Calculated properties

| compound | space group | case | functional | remark | formation energy E_f [eV] |
|---|---|---|---|---|---|
| ScSb3Se6 | P1 | neutral Se-on-Sb antisite (site 2 of 3), 30-atom cell, from the pure elements | PET-OMat-S+D3(BJ) (machine-learned potential) | - | 1.61 |
| tetragonal In5N2P2Sb | I-4m2 | neutral indium-site vacancy (V(In)) (next to 4 P), vs. pure elements, 30 atoms/cell | MACE-MPA-0 (machine-learned potential) | - | 2.46 |
| triclinic GeSi13 | P1 | neutral germanium on the silicon site (Ge(Si)) (site 7 of 7), supercell of 42 atoms, under germanium-rich conditions | MACE-MPA-0 (machine-learned potential) | - | 0.05 |
| Ni3Sn4 | R-3m | neutral Ni vacancy (next to 2 Ni and 6 Sn), 28-atom cell, Sn-rich | r2SCAN | - | 0.66 |
| rhombohedral Pd2AgCuIn | R3m | neutral silver-site vacancy (V(Ag)), vs. pure elements, 35 atoms/cell | optPBE-vdW | doubtful: it includes the strain energy of another functional's geometry | 1.00 |
| Sr2Pt4Ga3Sb | P-4m2 | neutral Pt vacancy (site 1 of 3), 30-atom cell, from the pure elements | MACE-MPA-0 (machine-learned potential) | - | 1.32 |
| Cr2ZnC | P63/mmc | neutral C vacancy, 32-atom cell, from the pure elements | r2SCAN | doubtful | 0.08 |
| Ta5Ru6Cu | Immm | neutral H interstitial, 24-atom cell, from the pure elements | SOGGA | doubtful: it includes the strain energy of another functional's geometry | 0.24 |
| trigonal Zr6CoAs2 | P31m | neutral interstitial boron atom (B(i)), vs. pure elements, 27 atoms/cell | r2SCAN | - | -0.04 |
| monoclinic Sn3Si4C3 | Cm | neutral tin-site vacancy (V(Sn)) (site 1 of 3), vs. pure elements, 30 atoms/cell | HSE06 | doubtful: it includes the strain energy of another functional's geometry | -1.03 |
| orthorhombic Ga7AsSb6 | Imm2 | neutral arsenic on the antimony site (As(Sb)) (site 2 of 3), vs. pure elements, 28 atoms/cell | r2SCAN | - | -0.27 |
| tetragonal CaV2Ga4 | I4/mmm | neutral vanadium on the calcium site, vs. pure elements, 28 atoms/cell | PBEsol | - | 1.34 |
| SrPb2O2Cl2 | C2/m | neutral Li interstitial, 28-atom cell, from the pure elements | HSE06 | doubtful: it includes the strain energy of another functional's geometry | -0.02 |
| Hf5TiC3N3 | P3m1 | neutral N vacancy (site 1 of 3), 36-atom cell, from the pure elements | PBEsol | - | 2.70 |
| TiSn4S5Se5 | - | neutral selenium-site vacancy (V(Se)) (site 4 of 5) in a sheet, vs. pure elements, 30 atoms/cell | HSE06 | - | 1.30 |
| tetragonal Y5InAl4 | P4/mmm | neutral aluminum-site vacancy (V(Al)) (site 1 of 2), vs. pure elements, 40 atoms/cell | MS0 | doubtful: it includes the strain energy of another functional's geometry | 0.83 |
| tetragonal ScPdIn5 | P4/mmm | neutral scandium-site vacancy (V(Sc)), vs. pure elements, 28 atoms/cell | PBEsol | doubtful | 1.26 |
| tetragonal YFeSi | P4/nmm | neutral yttrium-site vacancy (V(Y)), vs. pure elements, 24 atoms/cell | r²SCAN+rVV10 | doubtful: it includes the strain energy of another functional's geometry | 3.60 |
| rhombohedral BaSrPBr | R3m | neutral phosphorus-site vacancy (V(P)), vs. pure elements, 28 atoms/cell | r2SCAN | - | 3.83 |
| tetragonal Ba2ZnGa4Si3 | P-4m2 | neutral silicon-site vacancy (V(Si)) (4-fold site), vs. pure elements, 30 atoms/cell | PET-OMAD-S (machine-learned potential) | - | 0.08 |
| tetragonal zinc diarsenide | I4122 | neutral zinc on the arsenic site (Zn(As)), supercell of 24 atoms, under zinc-rich conditions | PET-MAD-S 1.6 (machine-learned potential) | - | 1.30 |
| orthorhombic BaSr2AlO | Pmmm | neutral oxygen-site vacancy (V(O)), vs. pure elements, 30 atoms/cell | r2SCAN | - | 6.53 |
| trigonal MgHg3Zn2Te6 | P3m1 | neutral tellurium on the mercury site (Te(Hg)) (site 3 of 3), vs. pure elements, 36 atoms/cell | PBEsol | - | 1.72 |
| trigonal Mo2V2S3Te5 | P3m1 | neutral sulfur-site vacancy (v(S)) (site 2 of 3), vs. pure elements, 36 atoms/cell | PET-OMat-S (machine-learned potential) | doubtful: it includes the strain energy of another functional's geometry | 1.46 |